Simulation summary

Crystal & Space group & Method & Result \\
\hline
Al2B2P3Sb & P3m1, #156 & r2SCAN meta-GGA & density of states within about 0.2 eV of the Fermi level 0.193 states/eV per atom \\
Al2Ir2La & I4/mmm, #139 & HSE06 hybrid DFT & elastic constant C33 178.7 GPa; elastic constant C44 56.03 GPa; Poisson's ratio (Hill average) 0.266; longitudinal speed of sound in a polycrystal 4.571 km/s; transverse speed of sound in a polycrystal 2.581 km/s; elastic Debye temperature 320.8 K \\